DFT results

At the HSE06 level, the C_{O} defect in monoclinic HfO2 (space group P2_1/c) shows a metastable E(+1/0) - E_VBM of 3.08 eV, a metastable E_CBM - E(+1/0) of 2.61 eV, a metastable E(0/-1) - E_VBM of 2.87 eV, a metastable E_CBM - E(0/-1) of 2.82 eV, a metastable E(-1/-2) - E_VBM of 2.96 eV and a metastable E_CBM - E(-1/-2) of 2.73 eV.